Simulation summary

Task: estimate the r2SCAN result for the Gd4MgRh (1 0 0) surface in F-43m (outermost layer 2 Rh, subsurface 2 Gd and, on the other side, outermost layer 2 Mg, subsurface Gd and 4 Gd).
Answer: average surface energy 1.02 J m-2 and tensile surface stress averaged over both faces and all in-plane directions 0.5 N/m

Q: What does r2SCAN give for the (100) surface of Ti4O in Pmmm (ending in Ti6O over Ti6O2 and, on the other side, ending in Ti6O2 over Ti6O)?
A: The average surface energy is 2.08 J m-2 and the tensile surface stress averaged over both faces and all in-plane directions is 2.2 N/m.

Q: What does r2SCAN give for the P3Sc7 (0001) surface in P6_3mc (outermost layer a half layer of Sc, subsurface Sc and, on the other side, outermost layer a half layer of Sc, subsurface 3 P)?
A: The average surface energy is 1.41 J m-2 and the tensile surface stress averaged over both faces and all in-plane directions is 0.4 N/m.

Q: What does r2SCAN give for the quicksilver (0001) surface in P6/mmm (outermost layer Hg, subsurface 2 Hg and, on the other side, outermost layer 2 Hg, subsurface Hg)?
A: The average surface energy is 0.23 J m-2 and the tensile surface stress averaged over both faces and all in-plane directions is 0.1 N/m.

Task: estimate the r2SCAN result for the GaNSc3 (1 0 0) surface in Pm-3m (outermost layer ScGa, subsurface Sc2N and, on the other side, outermost layer Sc2N, subsurface ScGa).
Answer: average surface energy 1.48 J m-2 and tensile surface stress averaged over both faces and all in-plane directions 1.9 N/m

Q: What does r2SCAN give for the AgCaYZn (0 0 1) surface in P4mm (outermost layer a half layer of Ca, subsurface Zn and, on the other side, outermost layer a half layer of Ca, subsurface Ag)?
A: The average surface energy is 1.07 J m-2 and the tensile surface stress averaged over both faces and all in-plane directions is 0.5 N/m.

Task: estimate the r2SCAN result for the B2 GaRu (1 1 1) surface (outermost layer Ga, subsurface Ru and, on the other side, outermost layer Ru, subsurface Ga).
Answer: average surface energy 2.47 J m-2 and tensile surface stress averaged over both faces and all in-plane directions 1.8 N/m

Task: estimate the r2SCAN result for the (100) surface of Mg10Ir19B16 in I-43m (ending in 2 B over 2 B and 2 Ir and, on the other side, ending in Mg over Mg2B4).
Answer: average surface energy 1.87 J m-2 and tensile surface stress averaged over both faces and all in-plane directions 1.5 N/m

Q: What does r2SCAN give for the DyInIr (11-21) surface in P-62m (outermost layer 2 Ir, subsurface 2 Dy and, on the other side, outermost layer IrIn, subsurface Dy)?
A: The average surface energy is 1.21 J m-2 and the tensile surface stress averaged over both faces and all in-plane directions is 1.3 N/m.

Q: What does r2SCAN give for the AlCa2P3Pt7 (1 0 1) surface in I-4m2 (outermost layer Pt, subsurface P, Pt, Pt, Pt, P, Pt and P and, on the other side, outermost layer Ca, subsurface Pt, Al, Pt, Ca and P)?
A: The average surface energy is 1.38 J m-2 and the tensile surface stress averaged over both faces and all in-plane directions is 1.5 N/m.

Task: estimate the r2SCAN result for the Al4CdP4Se (01-120) surface in R3m (outermost layer Al4CdP4Se, subsurface Al4CdP4Se).
Answer: average surface energy 0.86 J m-2 and tensile surface stress averaged over both faces and all in-plane directions 0.4 N/m

Q: What does r2SCAN give for the (10-11) surface of Sc3IrGa3Si2 in P-62m (ending in Ga over Sc and, on the other side, ending in Sc over Ga)?
A: The average surface energy is 1.63 J m-2 and the tensile surface stress averaged over both faces and all in-plane directions is 1.0 N/m.

Task: estimate the r2SCAN+rVV10 result for the AgCuSnTe4Zn (0 0 1) surface in I-4 (outermost layer a half layer of AgCu, subsurface 2 Te).
Answer: average surface energy 0.54 J m-2 and tensile surface stress averaged over both faces and all in-plane directions 0.1 N/m

Q: What does r2SCAN give for the Al8DyFe4 (1 0 1) surface in I4/mmm (outermost layer Al, subsurface Al and Fe2Al2 and, on the other side, outermost layer DyFe2Al2, subsurface Al)?
A: The average surface energy is 1.86 J m-2 and the tensile surface stress averaged over both faces and all in-plane directions is 0.6 N/m.

Q: What does r2SCAN give for the (331) surface of Li2AgSb in F-43m (ending in half a plane of Li over Li and Sb and, on the other side, ending in half a plane of Li over Ag)?
A: The average surface energy is 0.53 J m-2, the energy of the lowest unoccupied surface state below the CBM is 0.21 eV and the tensile surface stress averaged over both faces and all in-plane directions is 0.3 N/m.

Q: What does r2SCAN give for the F8MgZn3 (1 0 0) surface in Cm (outermost layer F, subsurface Zn and F and, on the other side, outermost layer F, subsurface Zn and 2 F)?
A: The average surface energy is 0.39 J m-2 and the tensile surface stress averaged over both faces and all in-plane directions is 0.5 N/m.